Simulation summary

| crystal | symmetry | functional | result |
|---|---|---|---|
| MnPd3Ge2 | Pnma | r²SCAN | mean Bader charge (Mn) 0.87 e; mean Bader charge (Pd) -0.38 e; mean Bader charge (Ge) 0.14 e |
| CsLiNp2Se4 | Cmcm | r2SCAN+rVV10 | band centre from the valence band top (filled shells, Se 4p) -2.86 eV |